DFT results

Within transition-state theory on rev-vdW-DF2//r2SCAN+rVV10 (no better than guessing on published processes), the initial uptake of tetrakis(dimethylamido)titanium with no inhibitor on bare Ru(0001) versus methylated amorphous SiO2 (a model of SiOCH), with 2.8 Si-CH3 and 1.4 OH per nm² (precursor at 10 Pa) (remark: this method missed its lab check on sticking probabilities; first steps on ideal surfaces, not a film's selectivity; one patch of a glass that a learned potential made; the slab may have a lower form; this approach missed its lab check on selectivity; uptake on Ru(0001) may be too high; uptake on SiOCH may be too high) is found to have a log10 of the uptake rate on Ru(0001) over that on SiOCH (150 °C) of 0.0, a log10 of the uptake rate on Ru(0001) over that on SiOCH (250 °C) of 0.0 and a log10 of the uptake rate on Ru(0001) over that on SiOCH (350 °C) of 0.0.